Simulation summary

Formula  Symmetry  Case  Method  Density of states within about 0.4 eV of the Fermi energy [states/eV per atom]
ZrPd3  I4/mmm, tetragonal  Va_Pd (q = 0) (site 2 of 2), 32 atoms per supercell  LDA  0.484